At the DFT (r2SCAN) level, Ag2SeO3 (P21/c, No. 14) shows an electron effective mass along the b axis of 0.81 m0, an electron mass 13° off the [101] direction of 0.88 m0 and an electron mass 7° off the [10−1] direction of 1.3 m0.